Computed values

When the reaction SiCl2(g) + Cl* → SiCl3* (insertion in a surface bond) at a surface Si atom that is rebonded to a step on Cl-covered Si(001)-2×1 with rebonded SB steps (4.73 nm² cell) is calculated with RPBE//r2SCAN+rVV10 (remark: not checked against measurements), the binding energy before reaction (negative if bound) is 0.38 eV and the product energy referenced to the separated reactants is -0.79 eV.